DFT results

ordered GaAs0.4Sb0.6 in Cm, monoclinic by DFT-r2SCAN => lattice constant a 13.92 Å, lattice constant b 4.214 Å, lattice constant c 10.30 Å
Sr7Ag3 in P63mc, hexagonal by DFT-r2SCAN => density of states within about 0.4 eV of the Fermi level 0.850 states/eV per atom
Ga6PAs5 in C2, monoclinic by DFT-HSE06 => theoretical smallest direct gap 1.503 eV
DyAl in Pm-3m by DFT (LDA) => theoretical band gap 0.00 eV
ordered InSb0.75P0.25 in P-43m, cubic by DFT-PBEsol => theoretical band gap 0.00 eV
SnSi7C2Ge6 in Cm, monoclinic, substitutional N on the C site (4-fold site), site fraction 1/6 by DFT (LDA) (remark: doubtful: it includes the strain energy of another functional's geometry) => substitution energy -1.14 eV
NbCoAl5 in P4/mmm, neutral Nb-on-Co antisite, 28-atom cell by rVV10 => density of states within about 0.4 eV of the Fermi level 0.553 states/eV per atom
wurtz-stannite Cu2CdSiSe4, substitutional Ta on the Cd site, site fraction 1/4 by HISS => theoretical widest gap near the Fermi level 0.934 eV, theoretical gap between filled and empty levels 0.575 eV, net spin moment of the cell 1 μB, largest spin moment on one atom 0.704 μB
V10Ge7 in P-31m, trigonal, substitutional Sb on the Ge site (12-fold site), site fraction 1/14 by MS0 => density of states within about 0.4 eV of the Fermi level 0.713 states/eV per atom
LaPd6Te2 in Cm, neutral Pd-on-Te antisite (5-fold site), 36-atom cell by DFT-r2SCAN => density of states within about 0.4 eV of the Fermi level 0.502 states/eV per atom
Ag2Al2S3Te in C2, monoclinic by DFT-r2SCAN => shear modulus (Hill average) 18.79 GPa, Young's modulus (Hill average) 51.07 GPa, Poisson's ratio (Hill average) 0.359, longitudinal speed of sound in a polycrystal 4.407 km/s, transverse speed of sound in a polycrystal 2.066 km/s, elastic Debye temperature 242.5 K
MnAu2Zn(110) surface in Fm-3m, cubic, 8.9-Å-thick slab by DFT-PBEsol => work function 4.65 eV